formula & space group & system & functional & remark & workfunction [eV] \\
\hline
VS & Pnma & (110) surface, 6.9 Å film & HSE & - & 4.02 \\
TaMoS$_2$Te$_2$ & Pm & 2D form, 2 layers & r²SCAN+rVV10 & doubtful & 5.18 \\
Y$_4$PdNi(001) slab & C2/c & 5.1 Å film & r²SCAN+rVV10 & - & 2.92 \\
ZrRhAs(110) slab & F$\bar{4}$3m & 6.4 Å film & r²SCAN & - & 3.85 \\
BaCo$_2$N$_2$ & - & (101) thin film, about 8 Å thick (on the ordered crystal's own axes) & r²SCAN & - & 3.35 \\
Ag$_3$Te$_2$(001) slab & P$\bar{4}$2$_1$m & 15.4 Å film & HSE & - & 5.40 \\
CaZn$_2$Sb$_2$(010) slab & Amm2 & 12.9 Å film & LDA & - & 4.35 \\
lithium-intercalated graphite (LiC$_6$) & - & (10$\bar{1}$0) facet, 11.2 Å film & WC & - & 5.47 \\
Y3IrPd2Al3 & P-62m & (10-10) surface, 18.1 Å film & r²SCAN & - & 2.97 \\
MgYAu$_4$Zn$_2$ & - & (11$\bar{2}$0) thin film, about 9 Å thick, with Cd for the outermost Au & HSE & - & 4.02 \\
Cs2BiF6 & P-3m1 & (10-10) surface, 16.8 Å film & r²SCAN+SOC & - & 5.05 \\
CoCu$_2$Al$_4$(11$\bar{2}$0) slab & R$\bar{3}$m & 6.9 Å film & r²SCAN+rVV10 & - & 4.44 \\
Sc$_3$Rh$_2$ & - & (0001) thin film, about 11 Å thick & LDA & - & 3.01 \\
SrRuGe$_3$(11$\bar{2}$0) slab & P6$_3$/mmc & 12.3 Å film & r²SCAN+SOC & - & 4.11 \\
AgIn$_4$(110) slab & I4/mmm & 4.6 Å film & HSE & - & 3.97 \\
Ba$_2$SrReO$_6$(010) slab & C2/m & 11.9 Å film & r²SCAN & - & 2.54 \\
CaLa$_2$Te$_3$ & - & (10$\bar{1}$0) thin film, about 12 Å thick ({211} on the underlying cubic axes), with Lu for the outermost La & HISS & doubtful: this k-mesh is coarse for a metal & 3.74 \\
RbO2F2 & C2/m & (100) surface, 13.3 Å film & r²SCAN & - & 6.27 \\
ordered Zr$_{0.5}$Ti$_{0.5}$MoC$_2$(010) slab & C2/m & 4.6 Å film & GGA-PBEsol & - & 4.04 \\
MgZr$_2$As$_2$(100) slab & P4/mbm & 14.6 Å film & LDA & - & 4.28 \\
Ti5NiGa4 & P4/mmm & (110) surface, 5.9 Å film & HSE & - & 4.22 \\
TiPt$_3$ & - & (100) thin film, about 8 Å thick, with Ni for the outermost Pt & LDA & - & 3.74 \\
BaMgAg$_2$In(100) slab & I$\bar{4}$m2 & 4.5 Å film & GGA-PBEsol & - & 3.00 \\
FeZn$_2$(001) slab & Cmcm & 8.4 Å film & r²SCAN & - & 4.66 \\
PuOsB$_4$(010) slab & Cmmm & 9.4 Å film & GGA-PBEsol & not the ground state & 3.17 \\
V$_5$Mo$_2$(100) slab & C2/m & 9.0 Å film & r²SCAN+SOC & - & 3.84 \\
Ba2LaAg6 & - & (10-10) film, about 7 Å thick ({11-20} on the underlying hexagonal axes) & HSE & - & 2.77 \\
NiAgCu2 & I4/mmm & (100) surface, 7.5 Å film & HSE & doubtful & 4.42 \\
Nb2VMo & Fm-3m & (110) surface, 8.9 Å film & HSE & - & 4.60 \\
Ca$_2$LaAg$_2$Ge$_2$ & - & (11$\bar{2}$0) thin film, about 11 Å thick (on the ordered crystal's own axes), with Au for the outermost Ag & vdW-DF-cx & - & 2.90 \\
Ca2CuFeO3S & - & (100) film, about 8 Å thick & GGA-PBEsol & - & 3.86 \\
MgSc$_2$Ir(110) slab & P4/mmm & 4.4 Å film & HSE03 & - & 3.42 \\